Calculated properties

According to PBEsol, RbClF6 in R-3m has a hole conductivity effective mass (directional harmonic mean) of 4.898 mₑ, a Voigt–Reuss–Hill shear modulus of 5.61 GPa, a modulus of elasticity (Hill average) of 14.78 GPa, a second-order elastic constant C11 of 21.83 GPa and a second-order elastic constant C12 of 9.68 GPa. At the HSE03 level, beta-TeO3 shows a computed Eg (direct) of 2.715 eV. According to PET-MAD-S 1.6 (machine-learned potential), TaLiNaCsS4 in I-4, tetragonal has a Voigt–Reuss–Hill shear modulus of 10.29 GPa, a modulus of elasticity (Hill average) of 27.18 GPa, a highest zone-center phonon frequency of the computed cell of 429.1 1/cm, a ΔH_mix relative to CsNa2TaS4 (I-42m) and CsLi2TaS4 (I-42m) of -9.795 meV per atom, a Poisson's ratio from the Hill-averaged bulk and shear moduli of 0.321 and a longitudinal wave speed cL in a polycrystal of 3.330 km s⁻¹. At the PET-OMat-S (machine-learned potential) level, Zr2GeN in P63/mmc shows a second-order elastic constant C44 of 102.5 GPa, a Poisson's ratio from the Hill-averaged bulk and shear moduli of 0.302, a longitudinal wave speed cL in a polycrystal of 5.912 km s⁻¹, a vt (polycrystal) of 3.151 km s⁻¹ and an elastic Debye temperature θD of 416.1 K. According to HISS, ordered Hf0.5Ti0.5N in R-3m, rhombohedral has a cell volume per atom of 10.4 Å³ per atom. At the r2SCAN level, Ni2W3Ta in Fmm2, orthorhombic shows a cell volume per atom of 14.3 Å³ per atom. At the r2SCAN level, ordered Mo0.5W2.5Co in P-4m2, tetragonal shows a total magnetic moment per atom of 0.57 μ_B/atom. At the rVV10 level, SnGeBi2Te5 in R3m, rhombohedral (uniaxial [1-100] strain of +2.4%) shows an E_strained − E_unstrained of 2.648 meV per atom and a uniaxial stress (+ tensile, − compressive) of 1.012 GPa. According to SevenNet-0 (machine-learned potential), ordered LiSn0.5Ge0.5Se1.5S0.5 in Cm, monoclinic (-1.6% (100) biaxial strain) has a cell volume per atom of 24.3 Å³ per atom. According to PBEsol, InScZnSSe3 in P1, triclinic has a direction-averaged optical dielectric constant of 7.014 and an isotropically averaged refractive index n(λ → ∞) of 2.648. According to rSCAN, Hf3CB2 in I4/mmm, tetragonal has a cell volume per atom of 13.4 Å³ per atom. According to PBEsol, CdTi2N in Cmcm, orthorhombic (in the Zr2CdN lattice) (remark: without LO-TO splitting) has a top zone-centre optical mode of 503 1/cm. According to RPA@r2SCAN, GaSnLiF6 in P312, trigonal has a formation energy per atom of -2.71 eV atom⁻¹. At the HSE06 level, SrRhAs in P63/mmc shows a cell volume per atom of 23.1 Å³ per atom. At the PBEsol+DMFT level, ZnCoMn2 in P4mm, tetragonal shows a maximum PM-phase persistent d-shell moment of 3.511 μ_B and a largest equal-time local magnetic moment of any d shell of 3.654 μ_B. According to PBEsol, MnFe2Al2In in I4/mmm has an incompressibility of 130 GPa. According to PBEsol, Ru6TiW in P-6m2, hexagonal (remark: without LO-TO splitting) has a top zone-centre optical mode of 237 1/cm. According to PET-OMat-S (machine-learned potential), ordered Cd0.8Hg0.2Se0.2Te0.8 in R3m, rhombohedral has a lowest Γ-point phonon frequency excluding acoustic modes (imaginary reported as negative) of 18.87 1/cm, an average lattice thermal conductivity at 300 K of 1.696 W m-1 K-1, a κ_lat ⊥ c at 300 K of 1.852 W m-1 K-1, a c-axis lattice thermal conductivity at 300 K of 1.384 W m-1 K-1 and an average κL at 300 K (isotopically pure) of 1.711 W m-1 K-1. At the PBEsol level, Mo4ZnGaC2 in P-6m2 shows an incompressibility of 205 GPa. According to HSE06, Au2MgCa in P4/mmm, tetragonal has an elastic Debye temperature θD of 201.6 K. At the HISS+SOC level, ZrGaInZnN4 in Pm, monoclinic shows a computed VBM–CBM gap of 2.32 eV. At the OFR2 level, VWTaRu in F-43m shows a cell volume per atom of 14.9 Å³ per atom. According to OFR2, ordered SrCd2Al0.5In0.5Si in C2, monoclinic (P = 1.5 GPa) has a cell volume per atom of 22.7 Å³ per atom. According to MACE-MPA-0 (machine-learned potential), TaFeBa2O6 in Fm-3m, cubic (remark: not the ground state) has a lowest Γ-point phonon frequency excluding acoustic modes (imaginary reported as negative) of 116.5 1/cm.